First-principles data

* gas-phase dissociative ionization e⁻ + InMe2(iPr-amd) → InMe(iPr-amd) + CH3⁺ + 2 e⁻, iPr-amd: N,N'-diisopropylacetamidinato: r2SCAN-D4//ωB97X-D3(BJ) (remark: not checked against measurements) thermochemical threshold energy at 0 K 12.66 eV
* the gas-phase ion-pair formation e⁻ + Ni(CO)(PH3) → Ni(PH3)⁻ (as loosely held pieces) + CO⁺ + e⁻: CCSD(T)//ωB97X-D3(BJ) (remark: not checked against measurements; some of this molecule's thresholds have a large triples correction) thermochemical threshold energy at 0 K 16.16 eV
* the gas-phase dissociative electron attachment e⁻ + Al(OH)(Me-amd)2 → Al(Me-amd)2 + OH⁻, Me-amd: N,N'-dimethylacetamidinato: PBE0-D3(BJ)//ωB97X-D3(BJ) (remark: not checked against measurements) thermochemical threshold energy at 0 K 3.84 eV
* gas-phase dissociative electron attachment e⁻ + As(NH2)(OtBu)2 → As(NH2)(OtBu)⁻ + OtBu: B2GP-PLYP-D3(BJ)//ωB97X-D3(BJ) (remark: not checked against measurements) thermochemical threshold energy at 0 K 2.54 eV
* gas-phase dissociative electron attachment e⁻ + MoF<sub>5</sub>(hmds) → MoF<sub>5</sub> + hmds⁻, hmds: bis(trimethylsilyl)amido: r2SCAN-D4//ωB97X-D3(BJ) (remark: not checked against measurements) thermochemical threshold energy at 0 K 0.22 eV
* reaction Fe(CO)<sub>3</sub>(PH<sub>3</sub>)(g) + e⁻ → Fe(CO)<sub>2</sub>(PH<sub>3</sub>)⁻(g) + CO(g): CCSD(T)//ωB97X-D3(BJ) (remark: not checked against measurements; some of this molecule's thresholds have a large triples correction; a ground state's spin is unsure; spin-contaminated) thermochemical threshold energy at 0 K 0.53 eV
* gas-phase dissociative ionization e⁻ + Ru(NMe2)2 → Ru(NMe2) + NMe2⁺ (rearranged) + 2 e⁻: r2SCAN-D4//ωB97X-D3(BJ) (remark: not checked against measurements) thermochemical threshold energy at 0 K 8.91 eV
* the gas-phase dissociative ionization e⁻ + SiH2(NMe2)2 → SiH2(NMe2) + NMe2⁺ (rearranged) + 2 e⁻: ωB97M-V//ωB97X-D3(BJ) (remark: not checked against measurements) thermochemical threshold energy at 0 K 9.75 eV
* gas-phase dissociative electron attachment e⁻ + Hf(SiH3)(NMe2)3 → Hf(NMe2)3 + SiH3⁻: B2GP-PLYP-D3(BJ)//ωB97X-D3(BJ) (remark: not checked against measurements) thermochemical threshold energy at 0 K 1.94 eV
* the gas-phase dissociative electron attachment e⁻ + Cu(nacnac)(NH3) → Cu(NH3)⁻ (as loosely held pieces) + nacnac, nacnac: N,N'-dimethyl-2,4-pentanediiminato: PBE0-D3(BJ)//ωB97X-D3(BJ) (remark: not checked against measurements) thermochemical threshold energy at 0 K 2.80 eV
* the gas-phase dissociative ionization e⁻ + GeCl3(NMe2) → GeCl2(NMe2)⁺ + Cl + 2 e⁻: CCSD(T)//ωB97X-D3(BJ) (remark: not checked against measurements) thermochemical threshold energy at 0 K 11.11 eV
* gas-phase dissociative ionization e⁻ + TeH(NEt2) → Te(NEt2) + H⁺ + 2 e⁻: B2GP-PLYP-D3(BJ)//ωB97X-D3(BJ) (remark: not checked against measurements) thermochemical threshold energy at 0 K 15.94 eV